When a (11-20)-oriented surface of La2O6U in P-3m1 (film thickness 7.8 Å) is calculated with HISS+SOC (remark: doubtful: it includes the strain energy of another functional's geometry), the surface energy is 1.00 J m⁻².
We ran LAK on Ba2Mg3Al in R-3m and found that its density of electronic states g(E) within roughly 0.4 eV on either side of the Fermi level is 0.742 states/eV per atom.
When a neutral Ni-on-Ti antisite in Ti6Ni7Al16 in Fm-3m (29-atom cell) is calculated with DFT-r2SCAN, the density of electronic states g(E) within roughly 0.4 eV on either side of the Fermi level is 0.467 states/eV per atom.
When the (100) surface of Au2Zn2In in I4/mmm (9.2 Å film) is calculated with DFT-PBEsol, the electron work function is 4.31 eV.